{"formula": "GaN(0001) with an overlayer of Al₂O₃", "case": "Al atom (bonded to 4 O at 1.66 to 1.92 Å; 2.3 Å from the defect's centre; 4.2 Å into the amorphous Al2O3 from the interface at the N face (000-1) of GaN) at interstitial H (charge +1; 2.1 Å into the amorphous Al2O3 from the interface at the N face (000-1) of GaN) in a stack", "xc": "PBEsol ΔSCF on HSE06 geometries", "remark": "atoms' shifts narrowly missed their lab check; one small model of the interface; the glass has partly ordered; includes a wider rearrangement of the stack; the frozen core made Al's shifts 12% off in test molecules", "core-level Al 2p binding-energy shift (relative to the same atom without the defect) [eV]": 0.48, "initial-state part of the Al 2p shift (relative to the same atom without the defect) [eV]": 0.41, "final-state (screening) part of the Al 2p shift (relative to the same atom without the defect) [eV]": 0.07}
{"formula": "epitaxial Al₀.₂₅Ga₀.₇₅N on GaN(0001) with no misfit strain relaxation", "case": "Al atom (bonded to 4 N at 1.84 to 2.21 Å; 2.7 Å from the defect's centre; 3.4 Å into the Al0.25Ga0.75N from the interface at the Ga face (0001) of GaN) at an N vacancy (charge +3; 6.1 Å into the Al0.25Ga0.75N from the interface at the Ga face (0001) of GaN) in a stack", "xc": "PBEsol ΔSCF on HSE06 geometries", "remark": "atoms' shifts narrowly missed their lab check; one small model of the interface; the alloy is an ordered stand-in; the frozen core made Al's shifts 12% off in test molecules", "core-level Al 2p binding-energy shift (relative to the mean line inside the Al0.25Ga0.75N without the defect) [eV]": 1.45, "initial-state part of the Al 2p shift (relative to the mean line inside the Al0.25Ga0.75N without the defect) [eV]": 1.47, "final-state (screening) part of the Al 2p shift (relative to the mean line inside the Al0.25Ga0.75N without the defect) [eV]": -0.02}